Calculated properties

| Formula | System | Functional | Remark | Electric quadrupole coupling constant C_Q of the O-17 nucleus [MHz] |
|---|---|---|---|---|
| low-density amorphous InGaZnO₄ (4.75 g/cm³) | O atom (bonded to 1 In and 2 Zn; 3.83 Å from the defect) at an O vacancy holding one H (charge +1; as H on metal; the missing O was bonded to 1 In, 1 Ga and 2 Zn; nearest metals Zn at 1.7 Å, Zn at 1.9 Å, Ga at 2.2 Å, In at 2.5 Å and Zn at 3.1 Å) | LAK on r2SCAN geometries | such values missed their lab check; a learned potential made the glass | -3.42 |